DFT results

tetragonal TaSbO₅ (I4mm) | PBEsol+U | mean electron effective mass: 0.84 electron masses